Calculated properties

hybrid DFT (HSE06) run on Cs2InBi (space group Pbcm) finished: computed band gap = 0.0 eV
r2SCAN+U run on SrCo3O6 (space group C2) finished: D_calc = 5.03 g/cm^3, energy above the convex hull of competing phases = -23 meV per atom
DFT (PBE) run on CdVO3 (space group Pnma) finished: formation energy from the elements = -1.9 eV per atom
DFT (r2SCAN) run on Cu3Au-type VPt3 finished: modulus of rigidity = 116 GPa, elastic modulus (E) = 302 GPa
r2SCAN+U run on orthorhombic perovskite SmFeO3 finished: max. AM spin splitting = 0.09 eV, avg. altermagnetic splitting ΔE_avg = 0.012 eV, energy of the lowest non-altermagnetic order relative to the lowest altermagnetic order = 30.9 meV per magnetic atom
DFT (r2SCAN) run on MnFeCo2B2 (space group Fmm2) finished: magnetization M = 1.3 μB per atom
DFT (r2SCAN) run on Mn3Fe8AlS16 (space group Pm) finished: magnetization M = 0.8 μB per atom
DFT (r2SCAN) run on RbCuBr3 (space group Pbcn) finished: volume = 30 Å3/atom